{"compound": "SiO₂(101) surface (α-cristobalite) bearing 4.9 OH/nm² as single silanols", "system": "reaction O-H* + CrO2Cl2 → O-CrO2Cl* + HCl (first ligand exchange), A = 1.63 nm² per surface cell", "method": "ωB97M-V//r²SCAN+rVV10", "remark": "r2SCAN+rVV10 missed its lab check on barriers", "activation barrier (from the adsorbed state) [eV]": 0.78, "transition-state energy (relative to the separated reactants) [eV]": 0.37, "reverse barrier (from the adsorbed products) [eV]": 0.61, "overall barrier (largest rise from any state to a later one, desorption included) [eV]": 0.78}
{"compound": "β-Si₃N₄(0001) with respective NH₂ and NH surface densities of 6.0 and 6.0 nm⁻²", "system": "reaction B-N-H* + AlCl3 → B-N-AlCl2* + HCl (next cycle's ligand exchange; following N-H* + BCl3 → N-BCl2* + HCl and then N-BCl2* + NH3 → N-BCl(NH2)* + HCl and then N-BCl(NH2)* + NH3 → N-B(NH2)2* + HCl; the grafted B is bonded to one NH of the surface), in-plane supercell area of 1.50 nm²", "method": "RPBE//r²SCAN+rVV10", "remark": "r2SCAN+rVV10 missed its lab check on barriers", "activation barrier (from the adsorbed state) [eV]": 0.54, "transition-state energy (relative to the separated reactants) [eV]": -0.34, "reverse barrier (from the adsorbed products) [eV]": 0.05, "overall barrier (largest rise from any state to a later one, desorption included) [eV]": 0.71}